First-principles data

formula & case & theory & remark & activation energy for molecular desorption from the Arrhenius equation at 400 °C [eV] & base-10 logarithm of the Arrhenius A factor for non-dissociative desorption in s⁻¹ at 400 °C & base-10 logarithm of the rate constant for desorption of the intact molecule in s⁻¹ at 250 °C & base-10 logarithm of the rate constant for desorption of the intact molecule in s⁻¹ at 400 °C & base-10 logarithm of the rate constant for desorption of the intact molecule in s⁻¹ at 550 °C \\
\hline
OH-terminated amorphous SiO₂ (4.1 OH nm⁻²) & MoCl5 adsorbed on a full inhibitor layer of benzotriazole (bound by benzotriazole + OH* → C6H4N3* + H2O; 2.1 per nm²), lateral cell area: 1.45 nm² & transition-state theory on r2SCAN+rVV10 & not checked against measurements; one patch of a glass that a learned potential made; the slab has a lower form; with estimated vibrations & 0.98 & 17.8 & 8.3 & 10.5 & 11.8 \\